DFT results

Ca2Ga2Si in C2/m by DFT (r2SCAN) -> perceptual lightness L* 75, redness (a*) -3, b* 1, chroma (C*ab) 4